First-principles data

* Au2SnF8 (P-1): r2SCAN+rVV10 average electron effective mass 4.70 m0
* Cs2UMo3O12 (P2/c): r2SCAN+U average electron effective mass 1.30 m0
* Cs2PoOF4 (Cmcm): DFT-r2SCAN average electron effective mass 2.00 m0
* K2In2Te3 (C2/m): r2SCAN+rVV10 average electron effective mass 0.25 m0
* Rb4EuBr6 (R-3c): r2SCAN+rVV10 average electron effective mass 0.37 m0
* PbPuO4 (Pbcm): DFT-r2SCAN average electron effective mass 6.40 m0
* Cs2AgF4 (Cmce): DFT-r2SCAN average electron effective mass 2.50 m0
* CaTi2O5 (Cmcm): DFT-r2SCAN average electron effective mass 2.60 m0
* BaSrYNbO6 (P-1): DFT-r2SCAN average electron effective mass 0.95 m0
* MnZrNbO6 (P4_2nm): r2SCAN+U average electron effective mass 29.00 m0
* Fe3Ge2O8 (P2_1/c): r2SCAN+U average electron effective mass 21.00 m0
* Nb3SI3Br3Cl (P3m1): r2SCAN+rVV10 average electron effective mass 2.40 m0
* GeP2Se6 (R3): r2SCAN+rVV10 average electron effective mass 0.23 m0
* Rb2Co3Se4 (Fmmm): r2SCAN+rVV10 average electron effective mass 1.80 m0
* C6H21Cl3N2 (P2_1): r2SCAN+rVV10 average electron effective mass 0.92 m0
* Cs2SrCl4 (Pbam): r2SCAN+rVV10 average electron effective mass 0.54 m0